Calculated properties

We ran r2SCAN+D4 on La₂HAsO₂ [Cmcm] and found that its crystal density is 5.97 g/cc and its formation energy with respect to competing phases is 33 meV/atom.

When TaSe₃ (101̄) [P2₁/m] is calculated with r2SCAN+rVV10, the γ_surf is 0.2 J/m².

When Cu₃VSeS₃ [Pmn2₁] is calculated with r2SCAN+rVV10, the crystal density is 4.75 g/cc, the formation energy with respect to competing phases is 94 meV/atom and the E_coh per atom is 4.23 eV atom⁻¹.

When LiZr₃Co₃SnBi₂ [P3m1] is calculated with r2SCAN+rVV10, the net spin moment is 0.0 Bohr magnetons per atom.

When TiVAl₄B₁₂ [P6mm] is calculated with r2SCAN with the coupling to phonons, the electronic heat capacity coefficient γ_el (r2SCAN functional) is 15.22 mJ/(mol K²).

We ran HSE06 on ordered Hf₀.₈₇₅Zr₀.₁₂₅O₂ [P1̄] and found that its computed band-gap energy is 5.6 eV.

We ran r2SCAN on Ca₃Be₃Te₂O₁₂ [Ia3̄d] and found that its E_form is -2.4 eV atom⁻¹.

When PtGeIr₂S₄ [Cc] is calculated with HSE06, the computed minimum vertical gap between the valence and conduction bands is 0.90 eV.